Computed values

triclinic MoS3Te5W3 in P1, neutral Vac_W defect (site 1 of 3), 24-atom host supercell
functional: r²SCAN+rVV10
avg. 1NN radial relaxation around the defect (+ outward, − inward): 0.011 angstrom
maximum host-atom displacement Δr_max: 0.380 angstrom

orthorhombic AsB2Nb5 in Fmmm, neutral Vac_Nb defect (3-fold site), 32-atom host supercell
functional: DFT-r2SCAN
avg. 1NN radial relaxation around the defect (+ outward, − inward): 0.051 angstrom
maximum host-atom displacement Δr_max: 0.120 angstrom

cubic V3W in Fm-3m, neutral Va_W defect, 32-atom host supercell
functional: DFT-r2SCAN
avg. 1NN radial relaxation around the defect (+ outward, − inward): -0.141 angstrom
maximum host-atom displacement Δr_max: 0.141 angstrom

Na4Ag2PSb in Amm2, neutral P vacancy, 32-atom cell
functional: DFT-r2SCAN
avg. 1NN radial relaxation around the defect (+ outward, − inward): -0.044 angstrom
maximum host-atom displacement Δr_max: 0.239 angstrom

tetragonal Nb5RhTa2 in I4/mmm, neutral Vac_Ta defect, 32-atom host supercell
functional: DFT-r2SCAN
avg. 1NN radial relaxation around the defect (+ outward, − inward): -0.039 angstrom
maximum host-atom displacement Δr_max: 0.075 angstrom

tetragonal CeNi9Si2 in I41/amd, neutral Ni_Si defect, 24-atom host supercell
functional: DFT-r2SCAN
avg. 1NN radial relaxation around the defect (+ outward, − inward): 0.016 angstrom
maximum host-atom displacement Δr_max: 0.081 angstrom

monoclinic As5Ga5InSb in Pm, neutral Vac_Ga defect (site 5 of 5), 24-atom host supercell
functional: DFT-r2SCAN
avg. 1NN radial relaxation around the defect (+ outward, − inward): -0.257 angstrom
maximum host-atom displacement Δr_max: 0.381 angstrom

orthorhombic AlAu5Pd6 in Immm, neutral Vac_Pd defect (next to 2 Al, 6 Au and 5 Pd), 24-atom host supercell
functional: DFT-r2SCAN
avg. 1NN radial relaxation around the defect (+ outward, − inward): -0.039 angstrom
maximum host-atom displacement Δr_max: 0.203 angstrom

orthorhombic AuCl3Fr4 in Cmmm, neutral Cl_Au defect, 32-atom host supercell
functional: DFT-r2SCAN
avg. 1NN radial relaxation around the defect (+ outward, − inward): -0.061 angstrom
maximum host-atom displacement Δr_max: 0.066 angstrom

Hf2Pd9Bi in P4/mmm, neutral Pd vacancy (site 4 of 4), 24-atom cell
functional: DFT-r2SCAN
avg. 1NN radial relaxation around the defect (+ outward, − inward): -0.020 angstrom
maximum host-atom displacement Δr_max: 0.152 angstrom

monoclinic Co8NbTi3 in Cm, neutral Vac_Co defect (site 1 of 4), 36-atom host supercell
functional: DFT-r2SCAN
remark: doubtful: the result may have an error that comes from the set-up or the analysis
avg. 1NN radial relaxation around the defect (+ outward, − inward): -0.130 angstrom

tetragonal CHfNZr in P4mm, neutral Zr_Hf defect (next to 1 C and 5 N), 48-atom host supercell
functional: DFT-r2SCAN
avg. 1NN radial relaxation around the defect (+ outward, − inward): 0.033 angstrom
maximum host-atom displacement Δr_max: 0.037 angstrom

orthorhombic AlMnSc in Imma, neutral Sc_Mn defect, 36-atom host supercell
functional: DFT-r2SCAN
avg. 1NN radial relaxation around the defect (+ outward, − inward): 0.083 angstrom
maximum host-atom displacement Δr_max: 0.126 angstrom

Fe9PtNi2 in P4/mmm, neutral Fe vacancy (next to 9 Fe, 2 Ni and 2 Pt), 24-atom cell
functional: DFT-PBEsol
remark: doubtful: the result may have an error that comes from the set-up or the analysis
avg. 1NN radial relaxation around the defect (+ outward, − inward): -0.048 angstrom

rhombohedral In3MgPd3 in R-3m, neutral Mg_In defect, 28-atom host supercell
functional: DFT-r2SCAN
avg. 1NN radial relaxation around the defect (+ outward, − inward): -0.005 angstrom
maximum host-atom displacement Δr_max: 0.059 angstrom

trigonal Au3La2Zn6 in P31m, neutral Vac_Au defect, 33-atom host supercell
functional: DFT-r2SCAN
avg. 1NN radial relaxation around the defect (+ outward, − inward): -0.068 angstrom
maximum host-atom displacement Δr_max: 0.203 angstrom

monoclinic AgF4Mg in P21/c, neutral Vac_Mg defect, 24-atom host supercell
functional: DFT-r2SCAN
avg. 1NN radial relaxation around the defect (+ outward, − inward): 0.222 angstrom
maximum host-atom displacement Δr_max: 0.710 angstrom

orthorhombic N6NbTiW4 in Pmm2, neutral Vac_Ti defect, 48-atom host supercell
functional: DFT-r2SCAN
avg. 1NN radial relaxation around the defect (+ outward, − inward): 0.080 angstrom
maximum host-atom displacement Δr_max: 0.097 angstrom

monoclinic Hf3PtS4Te4 in P2/m, neutral Vac_Te defect (site 2 of 2), 24-atom host supercell
functional: r²SCAN+D3(BJ)
avg. 1NN radial relaxation around the defect (+ outward, − inward): 0.279 angstrom
maximum host-atom displacement Δr_max: 0.369 angstrom

triclinic MgNZr6 in P-1, neutral Mg_Zr defect (12-fold site), 24-atom host supercell
functional: DFT-r2SCAN
avg. 1NN radial relaxation around the defect (+ outward, − inward): -0.052 angstrom
maximum host-atom displacement Δr_max: 0.208 angstrom

cubic Fe15Ni in Pm-3m, neutral Vac_Fe defect (site 4 of 4), 32-atom host supercell
functional: DFT-r2SCAN
avg. 1NN radial relaxation around the defect (+ outward, − inward): -0.107 angstrom
maximum host-atom displacement Δr_max: 0.131 angstrom

Y2InSn2 in P4/mbm, neutral Sn vacancy, 30-atom cell
functional: DFT-r2SCAN
avg. 1NN radial relaxation around the defect (+ outward, − inward): -0.101 angstrom
maximum host-atom displacement Δr_max: 0.226 angstrom

orthorhombic AgCsSe4 in P212121, neutral Vac_Ag defect, 24-atom host supercell
functional: DFT-r2SCAN
avg. 1NN radial relaxation around the defect (+ outward, − inward): 0.173 angstrom
maximum host-atom displacement Δr_max: 0.656 angstrom

Hf2TaAlC3 in R3m, neutral C-on-Al antisite, 28-atom cell
functional: DFT-r2SCAN
avg. 1NN radial relaxation around the defect (+ outward, − inward): -0.311 angstrom
maximum host-atom displacement Δr_max: 0.311 angstrom